Simulation summary

r2SCAN meta-GGA predicts that B on the Si sublattice at the coincidence-site interface of B20 CoSi(001) and O-terminated α-quartz SiO2(0001) (solute on an Si site, 0.6 Å from the interface, 1.54 nm²/solute, 8:7 matched surface cells, rotated 0°, SiO2 strained by 2.9%/1.8%) (remark: not checked against measurements; an idealized interface, with no sites tried inside the SiO2; the partner has distorted; the host has moments that may be an artifact; the interface was relaxed in a higher electronic state) has a segregation energy E_seg (zero: solute substituting in bulk CoSi, negative: bound) of -0.93 eV. r2SCAN meta-GGA predicts that Si substituting for Co at the coincidence interface of B20 CoSi(001) with TiN(001) (substituting for Co 1.0 Å from the interface plane, one antisite atom per 0.77 nm², matched at 4:9 surface cells, rotated by 0°, TiN strained by -2.4% and -2.4%) (remark: not checked against measurements; an idealized interface, with no sites tried inside the TiN; the host has moments that may be an artifact; the interface was relaxed in a higher electronic state) has a segregation energy E_seg (zero: solute substituting in bulk CoSi, negative: bound) of -1.69 eV.